{"compound": "Co3Pd intermetallic", "space_group": "I4/mmm, no. 139", "system": "(100) surface, film thickness 3.6 Å", "method": "HSE06 hybrid DFT", "remark": "doubtful: the run may have ended in a false, metastable or unconverged electronic or spin state", "near-Fermi-level density of states (DOS, window half-width ≈ 0.2 eV) [states/eV per atom]": 0.266, "spin polarisation near the Fermi level [%]": -15.52, "maximum site-projected spin moment [μ_B]": 2.345}
{"compound": "iron cobalt aluminum carbide FeCo2AlC", "space_group": "P2/m, no. 10", "system": "Mn at the Fe position, 1 out of 6", "method": "PBEsol+DMFT", "largest screened d-shell local moment in the paramagnetic phase [μ_B]": 1.384, "instantaneous d-shell moment (maximum over sites) [μ_B]": 2.270}
{"compound": "BaMg3", "space_group": "P63/mmc", "method": "r2SCAN meta-GGA", "near-Fermi-level density of states (DOS, window half-width ≈ 0.2 eV) [states/eV per atom]": 0.945}
{"compound": "CoGeTe", "space_group": "Pbca, no. 61", "system": "neutral Te-on-Ge antisite defect, 24-atom supercell", "method": "DFT-LDA", "maximum site-projected spin moment [μ_B]": 0.000}
{"compound": "lithium europium oxide LiEuO2", "space_group": "Pnma, no. 62", "system": "(100) surface, film thickness 16.9 Å", "method": "r2SCAN meta-GGA", "E_surf [J/m²]": 1.18}
{"compound": "Ca5Ag intermetallic", "space_group": "C2/m, no. 12", "method": "vdW-DF3-opt2", "enthalpy of formation [eV atom⁻¹]": -0.09}
{"compound": "FePtPdNi5", "space_group": "P4/mmm", "method": "PBEsol+DMFT", "largest screened d-shell local moment in the paramagnetic phase [μ_B]": 2.698, "instantaneous d-shell moment (maximum over sites) [μ_B]": 2.881}
{"compound": "barium gallium antimonide Ba6GaSb2", "space_group": "P31m, no. 157", "system": "neutral Ga self-interstitial, 27-atom simulation cell, with respect to the elemental phases", "method": "r2SCAN meta-GGA", "formation enthalpy [eV]": -0.81}
{"compound": "Hf4NbZn5", "space_group": "P4/mmm", "method": "HSE06 hybrid DFT", "remark": "doubtful", "near-Fermi-level density of states (DOS, window half-width ≈ 0.2 eV) [states/eV per atom]": 0.285}
{"compound": "W2SSe3", "space_group": "Pmm2", "system": "neutral S vacancy, 24-atom cell, from the pure elements", "method": "r2SCAN+D3(BJ)", "formation enthalpy [eV]": 3.79}
{"compound": "AlAsSiS", "space_group": "P3m1, no. 156", "system": "sheet, layer number N = 1", "method": "r2SCAN+D3(BJ)", "cleavage energy [J/m²]": 0.27}
{"compound": "Ni2AlSi2Ge", "space_group": "P2_1, no. 4", "method": "DFT (PBEsol)", "theoretical band-gap energy [eV]": 0.00}
{"compound": "Sn2MnTe4", "space_group": "C2/m", "system": "(100) surface, 13.5 Å film", "method": "HSE06 hybrid DFT", "vacuum work function [eV]": 4.75}
{"compound": "MgYPt2 intermetallic", "system": "(110) film, ca. 7 Å thick, outermost magnesium exchanged for cadmium", "method": "rev-vdW-DF2", "vacuum work function [eV]": 4.22}
{"compound": "Fe5Co3 intermetallic", "space_group": "R-3m, no. 166", "system": "Zn at the Fe position (next to 5 Co and 3 Fe), 1 out of 20", "method": "r2SCAN meta-GGA", "energy of substitution [eV]": 0.68}
{"compound": "Sc2AsSb", "space_group": "P4/mmm, no. 123", "method": "PET-OMat-S (machine-learned potential)", "volume [Å^3/atom]": 23.2}